First-principles data

collision-limit rate theory on PBE0-D3(BJ)//ωB97X-D3(BJ) gives the protolysis CoCl2 + (CH3)3CNH2 → Co((CH3)3CNH)Cl + HCl (gas phase) (remark: the same calculation in ωB97M-V missed its lab check on rates; no saddle was found, and the real rate may be far lower; the pair may be trapped as a complex) a log10 of an upper bound on the rate constant in cm³ molecule⁻¹ s⁻¹ (100 °C, high-pressure limit) of -20.1, a log10 of an upper bound on the rate constant in cm³ molecule⁻¹ s⁻¹ (200 °C, high-pressure limit) of -17.9, a log10 of an upper bound on the rate constant in cm³ molecule⁻¹ s⁻¹ (300 °C, high-pressure limit) of -16.4 and a log10 of an upper bound on the rate constant in cm³ molecule⁻¹ s⁻¹ (400 °C, high-pressure limit) of -15.4.